Simulation summary

r²SCAN on HSE06 geometries predicts that B on Al's site next to B on Al's site in wurtzite AlN in P63mc (charge -1, spin 1/2, about C1 symmetry, nucleus: Al with 4 N at 1.90 to 1.96 Å, 3.06 Å from the atom with the most spin) (remark: this charge is never the stable one) has a quadrupole coupling eQVzz/h of ²⁷Al of 4.03 MHz and a net spin on the atom (in its Voronoi cell) of 0.017 electrons.